At the r²SCAN level, Ti on Ga's site at the Ga core of the 90° Shockley partial in GaAs (F-43m) (Burgers vector 1/6⟨112⟩, line along ⟨110⟩, glide plane (111), core structure: glide set, with the double-period reconstruction, one defect per 16.0 Å of line) (remark: not checked against measurements) shows a Fermi level above the bulk VBM at which the defect at the core changes between charge states +1 and 0 of 0.50 eV and a (+1/0) transition level above the bulk valence band maximum for the defect in bulk material of 0.37 eV.
At the r²SCAN level, Be_i at the 30° Shockley partial in silicon (Fd-3m) (Burgers vector 1/6⟨112⟩, line along ⟨110⟩, glide plane (111), core structure: glide set, with its core atoms paired along the line, one defect per 15.4 Å of line) (remark: not checked against measurements) shows a (+2/+1) transition level above the bulk valence band maximum for the defect in bulk material of 0.14 eV and a (+1/0) transition level above the bulk valence band maximum for the defect in bulk material of 0.55 eV.